* Ba2TiAs2 [Ibam]: r2SCAN+rVV10 states at the Fermi level per eV per atom of its element (Ba 5d) 0.61, states at the Fermi level per eV per atom of its element (Ti 3d) 1.29, states at the Fermi level per eV per atom of its element (As 4s) 0.003, states at the Fermi level per eV per atom of its element (As 4p) 0.092
* La3Au8Sn3 [C2/m]: r2SCAN states at the Fermi level per eV per atom of its element (La 5d) 0.65, states at the Fermi level per eV per atom of its element (La 4f) 0.10, states at the Fermi level per eV per atom of its element (Au 5d) 0.077, states at the Fermi level per eV per atom of its element (Sn 5s) 0.047, states at the Fermi level per eV per atom of its element (Sn 5p) 0.42
* CeFe3B2 [Cmmm]: r2SCAN states at the Fermi level per eV per atom of its element (Ce 5d) 0.34, states at the Fermi level per eV per atom of its element (Ce 4f) 1.03, states at the Fermi level per eV per atom of its element (Fe 3d) 0.59, states at the Fermi level per eV per atom of its element (B 2p) 0.12
* Mn2Pd8P [Immm]: r2SCAN states at the Fermi level per eV per atom of its element (Mn 3d) 0.16, states at the Fermi level per eV per atom of its element (Pd 4d) 0.21, states at the Fermi level per eV per atom of its element (P 3p) 0.44
* Sc3Pd4Sn [P4/mmm]: r2SCAN states at the Fermi level per eV per atom of its element (Sc 3d) 0.67, states at the Fermi level per eV per atom of its element (Pd 4d) 0.21, states at the Fermi level per eV per atom of its element (Sn 5s) 0.039, states at the Fermi level per eV per atom of its element (Sn 5p) 0.49
* SrScGa2Al2 [P-3m1]: r2SCAN states at the Fermi level per eV per atom of its element (Sr 4d) 0.78, states at the Fermi level per eV per atom of its element (Sc 3d) 0.86, states at the Fermi level per eV per atom of its element (Ga 4s) 0.029, states at the Fermi level per eV per atom of its element (Ga 4p) 0.25, states at the Fermi level per eV per atom of its element (Al 3p) 0.33
* YTaFe4 [F-43m]: r2SCAN states at the Fermi level per eV per atom of its element (Y 4d) 0.38, states at the Fermi level per eV per atom of its element (Ta 5d) 0.72, states at the Fermi level per eV per atom of its element (Fe 3d) 0.43
* RbCoNp2S4 [Cmcm]: r2SCAN states at the Fermi level per eV per atom of its element (Co 3d) 0.70, states at the Fermi level per eV per atom of its element (Np 6d) 0.14, states at the Fermi level per eV per atom of its element (Np 5f) 0.19, states at the Fermi level per eV per atom of its element (S 3p) 0.047